DFT results

Q: What does PBEsol give for indium-doped ZrO2 in the polar Pca2_1 phase, In on 6.25% of cation sites with compensating V_O on 1.56% of O sites ((001) film, equibiaxial strain -2%, one SQS realization, cell contents Zr30In2O63) (remark: not checked against measurements)?
A: The lattice parameter a is 5.152 Å, the cell parameter b is 4.959 Å and the lattice constant c is 5.160 Å.

Q: What does DD-RSH-CAM give for a Pb_Si center in zinc blende Ge0.5Si0.5?
A: The stable dopant charge state q (the only one) is 0.00 e.

Task: estimate the ωB97M-V//ωB97X-D3(BJ) result for the gas-phase dissociation TeMe(SH)⁻ → Te(SH) + CH3⁻ (remark: not checked against measurements).
Answer: ΔE of dissociation at 0 K 2.93 eV

Q: What does PBEsol on r2SCAN geometries give for glide by [100] on the (001) slip plane of titanium disilicide [Cmcm, orthorhombic] (cut between adjacent atomic planes with a spacing of 1.78 Å, lattice constants ordered as a < c < b) (remark: not checked against measurements)?
A: The γ_usf, relaxed parallel as well as perpendicular to the slip plane is 1484 mJ/m².

Q: What does ωB97X-D3(BJ) give for gaseous Ru(EtCp)Me(CO)⁺ (doublet, cation of: carbonyl(ethylcyclopentadienyl)(methyl)ruthenium)?
A: The net atomic charge of ruthenium in the Hirshfeld scheme is 0.51 e, the Hirshfeld charge on the EtCp ligand is 0.41 e, the Hirshfeld partial charge on the methyl (Me) ligand is -0.01 e, the net Hirshfeld charge on coordinated CO is 0.09 e, the spin population (Hirshfeld) of the ruthenium atom is 0.76 and the Hirshfeld spin population on the ethylcyclopentadienyl ligand is 0.12.

Task: estimate the transition-state theory on optB88-vdW//r2SCAN+rVV10 result for the reaction Mo(NtBu)2(NMe2)2 → Mo(NtBu)(NMe2)2* + NtBu* (Mo(NtBu)2(NMe2)2 = bis(tert-butylimido)bis(dimethylamido)molybdenum) at a full inhibitor layer of bis(dimethylamino)dimethylsilane (bound by SiMe2(NMe2)2 → SiC6H17N2* + ½ H2; 2.0 per nm²) on pristine Mo(110) (1.54 nm² periodic slab, gas held at 10 Pa) (remark: not checked against measurements; from a constrained structure, not a true saddle; its electronic state is in doubt; with estimated vibrations).
Answer: log10 of the forward rate constant from the adsorbed state (s⁻¹) at 250 °C -50.1

Task: estimate the ωB97M-V//ωB97X-D3(BJ) result for WCl2⁻ formation through loss of neutral OH in DEA to gaseous WCl2(OH) (remark: not checked against measurements; a ground state's spin is unsure).
Answer: thermodynamic threshold (T = 0 K) 2.70 eV

Q: What does LAK give for SrNiGe2 [Cmcm, orthorhombic] (crystal structure from r2SCAN, cell edges c, a, b in order of increasing length)?
A: The specific Sharvin conductance, (111) plane is 0.589 ×10¹⁵ S/m².

Task: estimate the ωB97M-V//ωB97X-D3(BJ) result for the gas-phase dissociation WEtCl5 → WEtCl4 + Cl (remark: not checked against measurements).
Answer: D_0 1.76 eV

Task: estimate the r2SCAN ΔSCF on r2SCAN+rVV10 geometries result for a surface Hf atom (bonded to 6 O, and to S of the adsorbate; 3.3 Å below the adsorbate-free surface's top heavy atom) beside intact adsorbed EtSH on amorphous HfO2 with 6.7 OH groups/nm² (adsorbate coverage of 0.84 per nm²) (remark: its lab check passed, but had no case like this; one small patch, and a learned potential made the glass; its calibration, in a metal, may not carry over; less sure for a transition metal in a compound).
Answer: Hf 4f7/2 binding energy (referenced to the vacuum level of the adsorbate-free surface, calibrated to one measured line) 20.74 eV

Task: estimate the harmonic transition-state theory on rev-vdW-DF2 result for the reaction Rh(acac)(cod)* → Rh(CH3C(O)CHC(CH2)O)(cod)* + H* on Rh(111) precovered with 5.7 NH per nm² (1.57 nm² cell, acac: acetylacetonate, cod: 1,5-cyclooctadiene) (remark: this method missed its lab check on clean surfaces' barriers; any barrier to entering the layer is left out; may be too fast, as any rise to the separated fragments isn't counted).
Answer: log10 of the reactive uptake coefficient at 300 °C, excluding site blocking by the layer -6.9

Q: What does ωB97M-V//ωB97X-D3(BJ) give for gaseous Ru(CO)2(PH3) (name: dicarbonyl(phosphine)ruthenium)?
A: The proportion of the added electron's orbital lying outside the occupied shells of the free atoms at the optimized anion geometry is 6 % and the rms radius of the added electron's orbital at the anion equilibrium geometry is 2.0 Å.

Q: What does RPBE//rev-vdW-DF2 give for the reaction Ru(CH2CHCHCH2)(PhEt)(g) + 24 N2O(g) → Ru(s) + 12 CO2(g) + 8 H2(g) + 24 N2(g) (PhEt: ethylbenzene) (remark: this method missed its lab check, putting depositions too far uphill)?
A: The electronic reaction energy ΔE_r is -56.53 eV, the Δ_rG at 200 °C, p_i = 1 bar for every gas is -71.65 eV, the Δ_rG at 300 °C, p_i = 1 bar for every gas is -74.29 eV and the Δ_rG at 400 °C, p_i = 1 bar for every gas is -76.99 eV.

Task: estimate the scalar-relativistic PBE0 result for a single gas-phase pair of neutral Mo and Xe atoms (lowest state identified, spin-unrestricted SCF) (remark: unlike r2SCAN's).
Answer: 2M_S at R = 1.4 Å 4 and 2M_S at R = 2.2 Å 4

Q: What does r2SCAN give for an O atom (bonded to 2 In and 2 Ga; 2.70 Å from the defect) at interstitial H (charge -1; as a hydroxyl; nearest metals Ga at 2.5 Å, Zn at 2.6 Å, Zn at 2.7 Å, In at 2.7 Å and Zn at 2.8 Å) in amorphous InGaZnO4 cooled from the melt at 270 K/ps (remark: such values missed their lab check; a learned potential made the glass; it may ionize in a larger cell; metals trap two of the electrons, and in HSE06 such forms are almost never as stable as charge +1; includes a lasting rearrangement of the glass)?
A: The NQCC C_Q for ¹⁷O is 4.25 MHz and the η_Q is 0.18.

Task: estimate the binary-encounter-Bethe (BEB) theory on Hartree-Fock orbitals with an ωB97M-V threshold result for gaseous NiI2 (name: nickel diiodide) (remark: not checked against measurements; Hartree-Fock's electronic state may differ from DFT's).
Answer: k_iz (Maxwellian, T_e = 2 eV) 6.6e-16 m³/s, k_iz (Maxwellian, T_e = 3 eV) 4.9e-15 m³/s, k_iz (Maxwellian, T_e = 5 eV) 2.7e-14 m³/s and k_iz (Maxwellian, T_e = 10 eV) 1.2e-13 m³/s

Task: estimate the r2SCAN+rVV10 result for Sn-for-Ge substitution in suspended single-layer GeSe with puckered (phosphorene-like) structure (remark: an unsure charge correction; such values missed their lab check).
Answer: transition level ε(0/2-) measured from the VBM 2.07 eV, transition level ε(0/2-) measured down from the CBM -0.46 eV and (0/-2) charge transition level relative to the vacuum level -2.92 eV

Task: estimate the optB88-vdW//rev-vdW-DF2 result for θ-CuAl2(001) slab with Al termination and a CO adsorbate layer (surface cell area 1.46 nm²) (remark: not checked against measurements; the surface itself rearranges; lies above a mixture of thinner and denser layers in rev-vdW-DF2).
Answer: average E_ads at 2.7 adsorbates/nm², negative for exothermic adsorption -0.99 eV, average E_ads at 9.6 adsorbates/nm², negative for exothermic adsorption -0.89 eV and average E_ads at 16.4 adsorbates/nm², negative for exothermic adsorption -0.57 eV

Task: estimate the r2SCAN molecular dynamics result for the recoil ejection of Cu from the surface of pristine Cu(100) (one recoil event of 5.133 eV, momentum normal to the surface and toward the vacuum, outermost Cu held to the surface by 8 Cu–Cu bonds, 1.01 nm² cell at 0 K) (remark: may be off, as the trajectory didn't conserve energy well).
Answer: increase in potential energy at t = 139.58 fs 4.54 eV and increase in potential energy at t = 175.45 fs 4.71 eV

Task: estimate the B2GP-PLYP-D3(BJ)//ωB97X-D3(BJ) result for TiCl2(NH2)⁻ formation through loss of neutral NH2 in DEA to gaseous TiCl2(NH2)2 (remark: not checked against measurements).
Answer: thermodynamic threshold (T = 0 K) 2.36 eV

Task: estimate the HSE06 result for a vacancy of Ga in CuAu-I ordered InGaAs2 [P-4m2] (an ordered alloy, in its lowest form at each charge) (remark: the spin is unsure; not checked against measurements).
Answer: formation energy relative to the unstrained crystal at -1.5% hydrostatic volume strain, charge -1, Fermi energy at the valence band edge -72 meV, formation energy relative to the unstrained crystal at +1.5% hydrostatic volume strain, charge -1, Fermi energy at the valence band edge 40 meV, ΔE_form (-2% biaxial strain, (001) plane, q = -1, E_F at VBM) -106 meV, ΔE_form (+2% biaxial strain, (001) plane, q = -1, E_F at VBM) -47 meV, formation enthalpy change of the defect in charge state -1 with uniaxial loading along the tetragonal-cell [100] direction to -1% strain, preferred orientation, Fermi energy at the valence-band edge -71 meV and formation enthalpy change of the defect in charge state -1 with uniaxial loading along the tetragonal-cell [100] direction to +1% strain, preferred orientation, Fermi energy at the valence-band edge -42 meV

Q: What does transition-state theory on ωB97M(2)//PBE0-D3(BJ) give for the gas-phase reaction VO(NMe2)3 → V(O)H(NMe2)2 + MeN=CH2 (remark: not checked against measurements)?
A: The log10 of the high-pressure-limit rate constant in s⁻¹ at 200 °C is -10.0, the log10 of the high-pressure-limit rate constant in s⁻¹ at 300 °C is -5.9 and the log10 of the high-pressure-limit rate constant in s⁻¹ at 400 °C is -3.0.

Task: estimate the LAK on r2SCAN geometries result for an O atom (bonded to 1 In and 3 Zn; 2.92 Å from the defect) at an O vacancy (charge 0; the missing O was bonded to 1 In, 1 Ga and 1 Zn; nearest metals Zn at 1.7 Å, In at 1.8 Å, Ga at 2.4 Å, Zn at 2.9 Å and In at 3.2 Å) in amorphous In-Ga-Zn oxide (In:Ga:Zn = 2:1:2) (remark: such values missed their lab check; a learned potential made the glass).
Answer: NQCC C_Q for ¹⁷O -2.36 MHz

Q: What does LAK on r2SCAN geometries give for an O atom (neighbours In at 2.05 Å (which has 5 O), In at 2.09 Å (5 O), In at 2.18 Å (6 O); 2.54 Å from the defect) at an O vacancy (charge 0; the missing O was bonded to 4 In; nearest metals In at 1.9 Å, In at 2.1 Å, In at 2.2 Å, In at 2.4 Å and Zn at 3.5 Å) in a-In-Zn-O (cation ratio In:Zn = 1:1) (remark: such values missed their lab check; a learned potential made the glass; it may ionize in a larger cell)?
A: The NQCC C_Q for ¹⁷O is -3.28 MHz and the η_Q is 0.37.

Task: estimate the a collision-limit estimate on ωB97M-V//PBE0-D3(BJ) result for the gas-phase reaction AlCp3 → AlCp2 + Cp (remark: not checked against measurements).
Answer: log10 of the upper-bound first-order rate constant (s⁻¹) in the high-pressure limit at 200 °C -10.4, log10 of the upper-bound first-order rate constant (s⁻¹) in the high-pressure limit at 300 °C -5.2 and log10 of the upper-bound first-order rate constant (s⁻¹) in the high-pressure limit at 400 °C -1.5

Task: estimate the transition-state theory on rev-vdW-DF2//r2SCAN+rVV10 result for the reaction [C2H3O2]* + HfCl4 → Cl* + [C2H3O2]HfCl3* at a full inhibitor layer of acetic acid (bound by AcOH + OH* → C2H3O2* + H2O; 3.8 per nm²) on disordered RuO2 layer on Ru(0001), with 3.8 OH per nm² (a model of ruthenium's native oxide) (1.57 nm² periodic slab, gas held at 10 Pa) (remark: not checked against measurements; from a constrained structure, not a true saddle; its electronic state is in doubt; one patch of a glass that a learned potential made; with estimated vibrations).
Answer: log10 of the forward rate constant from the adsorbed state (s⁻¹) at 250 °C -5.8

Q: What does harmonic transition-state theory on RPBE//rev-vdW-DF2 give for the reaction SiCl4* → SiCl3* + Cl* on Si-terminated TaSi2(10-12)?
A: The 300 °C reverse rate constant per site at unit coverages, log10(k/s⁻¹) is 0.8 and the log10 of the reaction probability per incident gas molecule at 300 °C is -12.6.

Task: estimate the PBEsol on r2SCAN geometries result for Li at an W site in a-W2N (arithmetic mean over sites) (remark: not checked against measurements; a learned potential made the glass).
Answer: site-substitution energy against elemental bulk Li and W 0.57 eV

Task: estimate the rev-vdW-DF2 result for SiClI3 adsorbed on Si-terminated ZrSi2(021) (axes c < a < b) (remark: this method missed its lab check on binding energies; some starts fell apart, so it may be short-lived).
Answer: harmonic ΔG_ads at 200 °C, 10 Pa 0.36 eV, harmonic ΔG_ads at 300 °C, 10 Pa 0.61 eV and harmonic ΔG_ads at 400 °C, 10 Pa 0.86 eV

Task: estimate the PBE0-D3(BJ) on r2SCAN+rVV10 geometries result for one CO molecule in non-crystalline SiCN hydrogenated to 21 at.% H (cell formula Si46N32C26H28) (one cell's bottleneck, 9 Si/4 C/5 N ring, center 1.4 Å from nearest pristine-glass atom, min. contact 1.93 Å (O–H)) (remark: not checked against measurements; the glass is a bond-switching model; for the intact gas, which may also react with the glass).
Answer: permeation barrier (highest point on the lowest-barrier path through the glass, relative to the free gas) 1.94 eV and diffusion energy barrier ΔE_diff (top of the easiest pathway through the glass, with the lowest-energy site as zero) 1.88 eV

Q: What does HSE06 give for an adatom of Cu on free-standing monolayer 2H-MoTe2 (remark: the same atoms are lower as another defect; the spin is unsure; may be a broken-symmetry spin state; such sites, shapes and spins missed their lab check)?
A: The total magnetic moment (spin only) in charge state -1 is 0.0 Bohr magnetons.

Q: What does detailed balance with unit sticking on rev-vdW-DF2 give for CO2 on Ir(211) (remark: this method missed its lab check on binding energies)?
A: The log10 of the desorption rate constant in s⁻¹ at 200 °C is 9.2, the log10 of the desorption rate constant in s⁻¹ at 300 °C is 10.3 and the log10 of the desorption rate constant in s⁻¹ at 400 °C is 11.0.